Relaxed structures from a DFT study of OH adsorbed on chlorinated α-Al2O3(0001), with 5.1 terminal Cl and 5.1 bridging OH per nm²

They can include metastable forms and reference structures, such as a clean host or a free molecule. Learned potentials proposed many of the starting structures, and made any amorphous part.

A slab (Al56Cl14H15O85, net moment 1 μB), relaxed in r2SCAN+rVV10 with the first 49 atoms held:
170
Lattice="12.5758 0 0 -6.2879 10.891 0 0 0 29" pbc="T T F"
Cl 7.958 1.451 5
Cl 3.473 2.996 5
Cl -1.035 4.543 5
Cl 7.07 6.114 5
Cl 2.557 7.667 5
Cl -1.926 9.218 5
Cl 6.163 10.778 5.001
H 1.761 1.189 6.833
H 9.84 2.751 6.829
H 5.354 4.301 6.833
H 0.86 5.86 6.831
H -3.632 7.416 6.831
H 4.453 8.972 6.831
H -0.038 10.528 6.832
Al 7.937 1.525 7.087
Al 3.446 3.079 7.087
Al -1.046 4.635 7.087
Al 7.04 6.192 7.087
Al 2.547 7.748 7.087
Al -1.944 9.303 7.087
Al 6.141 10.86 7.087
O 1.212 1.088 7.631
O 9.296 2.645 7.631
O 4.805 4.2 7.631
O 0.312 5.756 7.629
O -4.177 7.312 7.631
O 3.905 8.868 7.629
O -0.585 10.424 7.63
O 10.987 0.624 7.8
O 3.785 1.535 7.829
O 6.496 2.179 7.801
O -0.706 3.09 7.828
O 2.005 3.735 7.8
O 7.378 4.646 7.828
O -2.487 5.291 7.801
O 2.886 6.202 7.827
O 5.598 6.847 7.8
O -1.605 7.758 7.828
O 1.106 8.403 7.801
O 6.479 9.314 7.828
O -3.385 9.959 7.801
O 1.988 10.87 7.827
Al 5.338 1.126 8.641
Al 0.847 2.682 8.64
Al 8.931 4.238 8.641
Al 4.44 5.794 8.639
Al -0.051 7.349 8.64
Al -4.543 8.906 8.641
Al 3.542 10.462 8.64
Al 2.734 0.52 8.987
Al 10.819 2.076 8.986
Al 6.329 3.631 8.988
Al 1.836 5.187 8.985
Al -2.656 6.744 8.986
Al 5.43 8.301 8.986
Al 0.937 9.856 8.985
O 4.307 0.079 9.88
O 6.746 0.546 9.912
O 9.611 0.965 9.924
O -0.185 1.635 9.881
O 2.255 2.103 9.911
O 5.119 2.521 9.923
O 7.903 3.189 9.884
O 10.339 3.657 9.915
O 0.627 4.076 9.924
O 3.41 4.746 9.879
O 5.849 5.214 9.913
O 8.711 5.631 9.924
O -1.083 6.301 9.879
O 1.356 6.768 9.907
O 4.22 7.187 9.92
O 7.001 7.858 9.882
O -3.136 8.325 9.912
O -0.273 8.743 9.921
O 2.512 9.415 9.876
O 4.951 9.883 9.913
O -4.764 10.298 9.924
Al 12.562 0.006 10.74
Al 8.073 1.556 10.742
Al 3.58 3.115 10.735
Al -0.912 4.67 10.737
Al 7.174 6.226 10.736
Al 2.68 7.784 10.727
Al -1.811 9.339 10.736
Al 5.41 1.03 11.245
Al 0.913 2.586 11.245
Al 4.511 5.699 11.243
Al 0.015 7.254 11.24
Al -4.476 8.81 11.245
Al 3.612 10.367 11.246
Al 9.003 4.135 11.251
O 8.359 0.074 12.053
O 11.22 0.484 12.081
O 1.091 0.95 12.092
O 3.871 1.626 12.055
O 6.733 2.046 12.071
O 9.179 2.507 12.12
O -0.624 3.18 12.064
O 2.241 3.602 12.07
O 4.681 4.069 12.105
O 7.462 4.735 12.061
O -2.251 5.156 12.072
O 0.187 5.625 12.1
O 2.97 6.291 12.054
O 5.834 6.712 12.072
O 8.273 7.179 12.103
O -1.523 7.848 12.058
O 1.34 8.265 12.055
O 3.787 8.733 12.093
O 6.562 9.403 12.069
O -3.149 9.823 12.069
O -0.708 10.289 12.102
Al 2.659 0.513 12.993
Al 10.753 2.061 13.04
Al 6.254 3.624 13.002
Al 1.758 5.186 12.993
Al -2.731 6.738 13.001
Al 5.351 8.297 13.006
Al 0.87 9.847 12.999
Al 8.142 1.461 13.343
Al 3.65 3.022 13.333
Al -0.847 4.578 13.334
Al 7.242 6.131 13.334
Al 2.746 7.694 13.319
Al -1.74 9.244 13.335
Al -6.234 10.804 13.341
O 6.976 0.415 14.182
O 9.676 1.042 14.19
O 2.495 1.968 14.174
O 5.2 2.61 14.157
O -1.999 3.532 14.195
O 0.709 4.173 14.152
O 6.082 5.083 14.186
O 8.793 5.721 14.156
O 1.597 6.641 14.176
O 4.293 7.284 14.152
O -2.898 8.194 14.184
O -0.191 8.83 14.154
O 5.188 9.752 14.213
O -4.678 10.389 14.158
O -0.302 1.509 14.322
O 2.372 9.296 14.282
O 7.772 3.058 14.36
O 3.286 4.612 14.368
O -1.207 6.171 14.358
O 6.874 7.721 14.353
O -2.108 10.837 14.353
Al 5.536 1.065 14.895
Al 1.044 2.62 14.867
Al 9.13 4.178 14.904
Al 4.638 5.741 14.888
Al 0.156 7.289 14.894
Al -4.344 8.843 14.893
Al 3.745 10.397 14.938
H 1.853 9.191 15.099
H -2.663 10.737 15.146
H 11.8 1.309 15.185
H 7.225 2.951 15.159
H 2.728 4.499 15.158
H -1.753 6.062 15.156
H 6.349 7.594 15.163
O 3.247 10.069 16.598
Cl 11.278 0.797 17
Cl 5.516 1.152 16.985
Cl 1.146 2.771 16.967
Cl 9.092 4.285 16.992
Cl 4.657 5.917 16.98
Cl 0.167 7.36 16.986
Cl -4.386 8.898 16.985
H 3.683 9.451 17.193

A slab (Al56Cl14H15O85, net moment 1 μB), relaxed in r2SCAN+rVV10 with the first 49 atoms held:
170
Lattice="12.5758 0 0 -6.2879 10.891 0 0 0 29" pbc="T T F"
Cl 7.958 1.451 5
Cl 3.473 2.996 5
Cl -1.035 4.543 5
Cl 7.07 6.114 5
Cl 2.557 7.667 5
Cl -1.926 9.218 5
Cl 6.163 10.778 5.001
H 1.761 1.189 6.833
H 9.84 2.751 6.829
H 5.354 4.301 6.833
H 0.86 5.86 6.831
H -3.632 7.416 6.831
H 4.453 8.972 6.831
H -0.038 10.528 6.832
Al 7.937 1.525 7.087
Al 3.446 3.079 7.087
Al -1.046 4.635 7.087
Al 7.04 6.192 7.087
Al 2.547 7.748 7.087
Al -1.944 9.303 7.087
Al 6.141 10.86 7.087
O 1.212 1.088 7.631
O 9.296 2.645 7.631
O 4.805 4.2 7.631
O 0.312 5.756 7.629
O -4.177 7.312 7.631
O 3.905 8.868 7.629
O -0.585 10.424 7.63
O 10.987 0.624 7.8
O 3.785 1.535 7.829
O 6.496 2.179 7.801
O -0.706 3.09 7.828
O 2.005 3.735 7.8
O 7.378 4.646 7.828
O -2.487 5.291 7.801
O 2.886 6.202 7.827
O 5.598 6.847 7.8
O -1.605 7.758 7.828
O 1.106 8.403 7.801
O 6.479 9.314 7.828
O -3.385 9.959 7.801
O 1.988 10.87 7.827
Al 5.338 1.126 8.641
Al 0.847 2.682 8.64
Al 8.931 4.238 8.641
Al 4.44 5.794 8.639
Al -0.051 7.349 8.64
Al -4.543 8.906 8.641
Al 3.542 10.462 8.64
Al 2.734 0.52 8.987
Al 10.819 2.077 8.986
Al 6.329 3.632 8.987
Al 1.837 5.187 8.985
Al -2.656 6.744 8.986
Al 5.43 8.3 8.987
Al 0.938 9.856 8.985
O 4.307 0.078 9.88
O 6.746 0.546 9.912
O 9.611 0.965 9.922
O -0.185 1.635 9.881
O 2.255 2.102 9.911
O 5.119 2.52 9.923
O 7.902 3.19 9.883
O 10.339 3.658 9.914
O 0.627 4.076 9.923
O 3.41 4.745 9.878
O 5.849 5.214 9.914
O 8.711 5.632 9.924
O -1.083 6.302 9.88
O 1.356 6.768 9.907
O 4.221 7.186 9.92
O 7.001 7.859 9.883
O -3.136 8.326 9.914
O -0.273 8.744 9.921
O 2.512 9.415 9.876
O 4.952 9.883 9.914
O -4.765 10.297 9.926
Al 12.561 0.007 10.741
Al 8.074 1.557 10.737
Al 3.579 3.115 10.734
Al -0.912 4.67 10.736
Al 7.174 6.227 10.738
Al 2.681 7.783 10.729
Al -1.81 9.338 10.737
Al 5.41 1.029 11.245
Al 0.913 2.586 11.244
Al 9.003 4.138 11.248
Al 4.512 5.699 11.244
Al 0.016 7.254 11.24
Al -4.478 8.811 11.247
Al 3.613 10.365 11.246
O 8.362 0.073 12.051
O 11.219 0.485 12.08
O 1.088 0.95 12.092
O 3.87 1.624 12.057
O 6.733 2.045 12.069
O 9.178 2.51 12.113
O -0.624 3.183 12.062
O 2.24 3.599 12.069
O 4.682 4.067 12.103
O 7.464 4.738 12.061
O -2.252 5.159 12.071
O 0.188 5.625 12.1
O 2.971 6.289 12.055
O 5.834 6.713 12.074
O 8.273 7.181 12.106
O -1.522 7.85 12.057
O 1.342 8.263 12.055
O 3.788 8.729 12.091
O 6.558 9.403 12.074
O -3.149 9.825 12.072
O -0.706 10.29 12.105
Al 2.653 0.514 12.993
Al 10.752 2.066 13.033
Al 6.255 3.626 13
Al 1.76 5.184 12.996
Al -2.731 6.74 13
Al 5.347 8.297 13.012
Al 0.876 9.843 12.999
Al 8.141 1.464 13.332
Al 3.65 3.02 13.331
Al -0.846 4.581 13.333
Al 7.24 6.134 13.337
Al 2.752 7.689 13.322
Al -1.736 9.246 13.336
Al 6.333 10.801 13.345
O 6.986 0.411 14.178
O 9.675 1.061 14.184
O 2.494 1.967 14.175
O 5.199 2.607 14.159
O -2 3.537 14.192
O 0.708 4.173 14.154
O 6.083 5.082 14.184
O 8.792 5.724 14.162
O 1.597 6.64 14.178
O 4.298 7.274 14.157
O -2.897 8.196 14.181
O -0.187 8.831 14.155
O 5.167 9.756 14.217
O -4.683 10.39 14.159
O -0.305 1.513 14.317
O 7.765 3.061 14.348
O 2.387 9.286 14.28
O 3.282 4.609 14.356
O -1.208 6.175 14.352
O 6.874 7.727 14.363
O -2.102 10.836 14.37
Al 5.548 1.063 14.89
Al 1.043 2.619 14.866
Al 9.126 4.176 14.897
Al 4.638 5.731 14.894
Al 0.156 7.289 14.894
Al -4.339 8.847 14.896
Al 3.731 10.425 14.952
H 7.218 2.959 15.147
H -1.756 6.071 15.149
H 1.879 9.165 15.1
H 11.804 1.3 15.177
H 2.734 4.499 15.153
H 6.335 7.611 15.165
H -2.661 10.727 15.159
O 3.141 10.115 16.597
Cl 11.367 0.602 16.972
Cl 5.648 1.159 16.985
Cl 1.126 2.733 16.969
Cl 9.065 4.216 16.989
Cl 4.636 5.817 16.985
Cl 0.133 7.356 16.986
Cl -4.316 8.928 16.986
H 2.627 10.745 17.114
